r2SCAN+rVV10 predicts that I-covered Si(111) at 2.6 I atoms/nm², starting from the clean (2×2) reconstruction with adatoms and rest atoms (1.53 nm² cell) (remark: a rebuilt layer, which a real surface needn't reach; from a provisional projection) has a mean ICOHP of the intact Si–Si back bonds before modification, for surface Si bonded to 1 I of the added atoms of -4.80 eV and a mean ICOHP of the intact Si–Si back bonds after modification, for surface Si bonded to 1 added I of -4.87 eV.